Crystal	Space group	System	Method	Remark	ΔE_sub [eV]
Cu2CdSnS2Se2	Fmm2	Ga substituting for Sn, 1 in 4	LDA	doubtful: it includes the strain energy of another functional's geometry	-0.70
Bi2Si3O9	P6_3/m	Si-site W (W_Si), 1 in 6	r2SCAN	-	5.11
Mo6BiSe8	R-3	Se-site S (S_Se) (4-fold site), 1 in 16	r2SCAN	doubtful: the cells may differ in a second way, such as a distortion that only some of them made, so their differences needn't come from the stated change	-0.33
W2Mo	C2/m	Mn substituting for W (next to 6 Mo and 2 W), 1 in 16	r2SCAN	-	0.46
Ga3Al2BAs6	P3m1	Ge substituting for Al (site 1 of 2), 1 in 6	PET-OMat-S (machine-learned potential)	-	1.34
ordered Ga0.5Al0.5P	P3m1	Al-site In (In_Al) (site 3 of 4), 1 in 16	r2SCAN	-	0.93
Ta6NbN7	Pm	Ta-site Hf (Hf_Ta) (site 2 of 3), 1 in 12	PET-MAD-S 1.6 (machine-learned potential)	-	-1.00
zinc-blende ZnS	F-43m	Bi substituting for S, 1 in 16	HSE06	doubtful: it includes the strain energy of another functional's geometry	4.33